Computed values

oxygen vacancy with 2 incorporated hydrogen atoms near the interface of amorphous Al2O3 on amorphous InGa3Zn2O8, a-InGa3Zn2O8 side of interface 1, d = 0.3 Å / HSE06 (remark: one site in one model; includes a wider rearrangement of the stack; a lower structure may be missing; not checked against measurements) / binding energy, positive = bound, referenced to 2 separate H interstitial atoms 5.5 Å into the amorphous InGa3Zn2O8, at E_F = E_C(a-InGa3Zn2O8): -0.93 eV